PBEsol predicts that CaTaNbCo3 (space group I4/mmm) has a net magnetization of 0.20 μB per atom. r²SCAN+D3(BJ) gives C15H10O2 (space group P-1) (at 1.5 GPa) a calculated minimum vertical band gap of 1.754 eV. r2SCAN predicts that Ag2BiAsSe4 (space group No. 74) (at 2 GPa) has a volume per atom of 22.6 Å^3/atom. PBEsol gives CdSn2Se3 (cadmium tin selenide) (space group No. 139) an E_form of -0.44 eV per atom. r2SCAN gives intermetallic AlMo3 (space group No. 225) an elastic tensor component C44 of 111.6 GPa, an isotropic Poisson ratio (VRH) of 0.363, an aggregate compressional wave velocity V_P of 6.123 km s⁻¹, a transverse sound velocity v_t of the polycrystalline aggregate of 2.836 km s⁻¹ and a Θ_D (elastic) of 382.7 K. PBEsol gives V4Mn5O12 (vanadium manganese oxide) (space group No. 15) a net magnetization of 1.43 μB per atom. OFR2 gives intermetallic Mg2Ga (space group No. 190) an average DOS within approximately ±0.4 eV of the Fermi level of 0.330 states/eV per atom. PBEsol predicts that Cu4AlGaO7 (copper aluminum gallium oxide) (space group No. 194) has an average DOS within approximately ±0.4 eV of the Fermi level of 0.728 states/eV per atom, a spin polarisation of the electronic states near the Fermi level of -22.66 % and a maximum local spin moment of 0.431 Bohr magnetons. HSE06 gives CuZnGa2 (space group Cmcm) a bulk modulus of 77 GPa. HSE06 gives InAl5N5Sb (space group No. 8) an average DOS within approximately ±0.4 eV of the Fermi level of 0.106 states/eV per atom. SevenNet-0 (machine-learned potential) gives intermetallic Ti5RuFe4 (space group No. 123) a bulk modulus of 179 GPa. LDA gives Rh3MnAs4 (rhodium manganese arsenide) (space group No. 6) (remark: doubtful: it includes the strain energy of another functional's geometry) an E_form of -0.39 eV per atom. PBEsol predicts that Cs3TaO4 (space group Imm2) has a volume per atom of 25.7 Å^3/atom. PBEsol predicts that intermetallic Sc4IrCoFe2 (space group No. 166) has an average DOS within approximately ±0.2 eV of the Fermi level of 1.112 states/eV per atom. MACE-MPA-0 (machine-learned potential) predicts that intermetallic Ti3Ru2Cu (space group No. 164) has a volume per atom of 14.5 Å^3/atom. HSE06 gives intermetallic U2NiZnSn2 (space group No. 187) a net magnetization of 1.07 μB per atom.